Nb2Pd9Sb (P4/mmm), neutral Sb-on-Pd antisite (site 1 of 4), 24-atom cell by DFT (PBEsol) => density of states within about 0.4 eV of the Fermi energy 0.663 states/eV per atom
trigonal ordered In0.25Ga0.625Al0.125P (No. 156), neutral In antisite on the Ga site (site 3 of 5), 48-atom cell by hybrid DFT (HSE06) => calculated largest spacing between adjacent energy levels near the Fermi level 1.537 eV, calculated gap between the highest occupied and lowest unoccupied levels 1.537 eV